CoPd2Au6Zn9 (space group P-31m)
functional: r2SCAN meta-GGA
incompressibility: 139 GPa

strontium calcium ruthenium arsenide (SrCaRu4As4) (space group Cmmm)
functional: r2SCAN meta-GGA
incompressibility: 81 GPa

Tl2Hg3PoTe3 (space group P-1)
functional: r2SCAN+rVV10
incompressibility: 25 GPa

HfZrWAu (space group P4/nmm)
functional: r2SCAN meta-GGA
incompressibility: 159 GPa

Os4NiVSc2B2 (space group P4/mbm)
functional: DFT (PBEsol)
incompressibility: 264 GPa

CrRhPt2 intermetallic (space group P4/mmm)
functional: r2SCAN meta-GGA
incompressibility: 237 GPa

Cu2CrO5 (space group I41/a)
functional: r2SCAN+U
incompressibility: 96 GPa

Cs3SiH3I2 (space group P3m1)
functional: r2SCAN meta-GGA
incompressibility: 12 GPa

NiCoSe4 (space group P21/c)
functional: r2SCAN meta-GGA
incompressibility: 84 GPa

PaFe4Ni8 intermetallic (space group I4/mmm)
functional: r2SCAN meta-GGA
incompressibility: 191 GPa

PS3 (space group C2)
functional: r2SCAN+rVV10
incompressibility: 15 GPa

Cr8IrC7 (space group P-6m2)
functional: DFT (PBEsol)
incompressibility: 362 GPa

iron disulphide (FeS2) (space group I-42d)
functional: r2SCAN+rVV10
incompressibility: 24 GPa
measured: FeS2 (pyrite, Pa-3): bulk modulus = 143 GPa (from single-crystal elastic constants)

Al2Ti2C3O (space group P-3m1)
functional: r2SCAN meta-GGA
incompressibility: 211 GPa

La2Be2GaGe (space group P63mc)
functional: r2SCAN meta-GGA
incompressibility: 75 GPa

manganese niobium antimonide (Mn2NbSb) (space group I4/mmm)
functional: r2SCAN meta-GGA
incompressibility: 86 GPa

bismuth zinc iron oxide (BiZn2FeO5) (space group P63/mmc)
functional: r2SCAN+U
incompressibility: 148 GPa

Mg2CoPd intermetallic (space group Fm-3m)
functional: r2SCAN meta-GGA
incompressibility: 84 GPa

BaSrLaMnSiHF4 (space group R3m)
functional: r2SCAN meta-GGA
incompressibility: 63 GPa

LaBN2 (space group R-3c)
functional: r2SCAN+rVV10
incompressibility: 148 GPa

hexagonal GaMn3
functional: r2SCAN meta-GGA
incompressibility: 86 GPa

titanium chromium germanide (TiCrGe) (space group P-62m)
functional: DFT (PBEsol)
incompressibility: 167 GPa

CaHfB2O6 (space group R-3)
functional: r2SCAN meta-GGA
incompressibility: 125 GPa

palladium chromium telluride (PdCrTe2) (space group P-3m1)
functional: r2SCAN meta-GGA
incompressibility: 79 GPa

Li3MnAl2NbO7 (space group Pca21)
functional: r2SCAN+U
incompressibility: 150 GPa

TiIBr (space group P3m1)
functional: r2SCAN+D4
incompressibility: 16 GPa

Pb4Fe3ScO16B4 (space group P21/c)
functional: r2SCAN+U+rVV10
incompressibility: 78 GPa

FeNi3 (space group P63/mmc)
functional: r2SCAN meta-GGA
incompressibility: 212 GPa

Mn5TeCl9 (space group P-3m1)
functional: r2SCAN+rVV10
incompressibility: 24 GPa

CaAgBi intermetallic (space group F-43m)
functional: r2SCAN+rVV10
incompressibility: 52 GPa

CoRu2 intermetallic (space group P-3m1)
functional: r2SCAN meta-GGA
incompressibility: 284 GPa

Co4Mn2GeAs (space group P4/mmm)
functional: r2SCAN meta-GGA
incompressibility: 209 GPa